With r²SCAN+rVV10 on r²SCAN geometries, we obtain for interstitially incorporated Ni in amorphous HfAl2O5 (charge q = +1, E_F − E_VBM = E_g/2, mean of the per-cell minimum-energy sites) (remark: not checked against measurements; a learned potential made the glass; the glass settled further in some cells) a solution energy relative to bulk Ni of 1.02 eV and a dissolution energy with respect to a free Ni atom of -3.83 eV.
Calculations on a Ga atom (bonded to 4 O; 3.44 Å from the defect) at interstitial H (charge -1; as a hydroxyl; nearest metals Ga at 2.3 Å, Zn at 2.4 Å, In at 3.0 Å, Ga at 3.1 Å and In at 3.1 Å) in amorphous oxide with a metal composition of In:Ga:Zn = 1:1:2 with r2SCAN (remark: such values missed their lab check; a learned potential made the glass; it may ionize in a larger cell; metals trap two of the electrons, and in HSE06 such forms are almost never as stable as charge +1) yield a nuclear quadrupole coupling constant C_Q of ⁷¹Ga of 13.9 MHz and an asymmetry parameter of the nuclear quadrupole interaction of 0.88.
With r2SCAN, we obtain for an O interstitial near where Al2SiO5 meets the (0001) face of GaN (5.4 Å into the GaN from interface 2, the N face, (000-1), of GaN against Al2SiO5, bonded to 4 Ga at charge +2, bonded to 3 Ga at charge -2) (remark: one site in one model; shallow levels aren't counted; includes a wider rearrangement of the stack; the defect moves or rebonds away from this site) an energetically favoured charge state with E_F at the top of the GaN valence band of 2 e and an equilibrium charge state with E_F at the conduction band edge of GaN of -2 e.
With transition-state theory on r²SCAN+rVV10, we obtain for the reaction GeH3SiH3(g) → GeH2SiH3* + H* (dissociative adsorption; GeH2SiH3 goes to the Si adatom and H to the Si rest atom) at an adatom and the nearest rest atom (bare Si and bare Si) on clean Si(111) 2×2 surface with Si adatoms (A = 1.54 nm² per surface cell) (remark: this method missed its lab check on barriers) a log10 of the gas-surface reaction rate in s⁻¹ per free site at a reactant gas pressure of 1 Torr and 400 °C of 2.6, a log10 of the gas-surface reaction rate in s⁻¹ per free site at a reactant gas pressure of 1 Torr and 600 °C of 2.6, a log10 of the gas-surface reaction rate in s⁻¹ per free site at a reactant gas pressure of 1 Torr and 800 °C of 2.6, a log10 of the gas-surface reaction rate in s⁻¹ per free site at a reactant gas pressure of 1 Torr and 1000 °C of 2.7, a log10 of the rate coefficient in s⁻¹ for crossing the barrier out of the adsorbed state at 400 °C of 10.5 and a log10 of the rate coefficient in s⁻¹ for crossing the barrier out of the adsorbed state at 600 °C of 10.9.
Calculations on the reaction SiH2(NHtBu)2 → SiH2(NHtBu)* + NHtBu* (dissociative adsorption) on bare α-Al2O3(0001) (in-plane supercell area of 1.37 nm²) with r²SCAN+rVV10 (remark: not checked against measurements; other bonds change too) yield a ΔE_rxn (separated reactants → product) of -3.53 eV.
With r²SCAN+rVV10, we obtain for an adsorbed Cr monomer on ML 1T-HfS2 (remark: may depend on the cell and k-mesh) a d_min(adatom–S) at the lowest-energy adsorption site of 2.33 angstrom, an adatom height at the lowest-energy site, relative to the outermost atom of the clean surface of 0.92 angstrom, a q_Bader at the most stable adsorption site of 0.97 e and an absolute Hirshfeld spin moment of the adatom at its most stable site of 4.01 Bohr magnetons.
With rev-vdW-DF2, we obtain for the band of the Si-O stretch of OH bonded to Si (the lower in wavenumber of 2 such; one mode per cell) at the reacting site before the step O-Hf(C5H5)(NMe2)2* → O-HfH(C5H5)(NMe2)* + MeN=CH2 (earlier: HfCp(NMe2)3 binds at O-H and loses NMe2 as HNMe2) on α-cristobalite SiO2(101) with 4.9 single silanols per nm² (1.6 nm² cell) a mean internuclear distance r of the bonds taking part in the stretch of 1.648 angstrom.
Calculations on the reaction Hf(OCH3)3* + F* → Hf vacancy + HfF(OCH3)3(g) at a top Hf atom (originally bonded to 6 F) on (-111)-oriented HfF4 surface (surface area of 1.78 nm² per cell) with rev-vdW-DF2//r²SCAN+rVV10 (remark: not checked against measurements) yield a desorption energy of the etching product of 3.07 eV.
With ωB97X-D3(BJ), we obtain for the pre-reaction complex of the gas-phase ligand exchange NbHCl4 + BH3 → NbH2Cl3 + BH2Cl (multiplicity: singlet) a H-B Mayer bond order (extra bond between the reactants) of 0.64 and a q_Hirshfeld (first reactant fragment) of 0.11 e.
With transition-state theory on r²SCAN+rVV10, we obtain for the reaction Si-O + CH3OH → Si-OCH3 + H-O of one molecule with one Si-O bond in Zn2SiO4 in the amorphous state (single typical site, bond length 1.65 Å, target Si coordination: 4 O, leaving O coordination: 1 Si and 2 Zn, angles to the bond at O: 90°, 161°) (remark: not checked against measurements; a learned potential made the glass; other bonds change too; may be several orders of magnitude too high; the search is unsure in glasses with a metal; the attacked bond doesn't fully break; includes a lasting rearrangement of the glass; no tunnelling or back reaction) a decadic logarithm of the rate in s⁻¹, normalised per bond, with the dissolved molecules in equilibrium with 1 bar of gas at 25 °C of -39.7.
With r2SCAN, we obtain for P substituting for Co at the Σ3 (112)[1-10] symmetric tilt grain boundary in fluorite CoSi2 (one solute atom per 1.04 nm²) (remark: not checked against measurements; a lower, rearranged form isn't counted; the fracture surfaces are metastable) a Rice-Wang strengthening energy per solute atom (positive = strengthening, negative = embrittling), solute in its most stable site on either fracture surface of -2.16 eV, a segregation-induced change in ideal work of fracture per unit area, solute at its most stable site on either fracture surface of -0.33 J/m² and an E(solute at its most stable site on either fracture surface) − E(solute substituted in bulk CoSi2) of -2.68 eV.
Calculations on an Ag_Al center in Ti2AlN [P6_3/mmc] with RPBE on r²SCAN geometries (remark: not checked against measurements) yield a solution energy of Ag relative to bulk Ag and bulk Al of 1.06 eV.